Calculated properties

Compound, Space group, Case, Theory, Heat of formation [eV/atom]
ScRuIn, No. 189, -, r2SCAN, -0.4
Ga2TeS, C2/m, "sheet, 1 layer", r2SCAN+D3(BJ), -0.5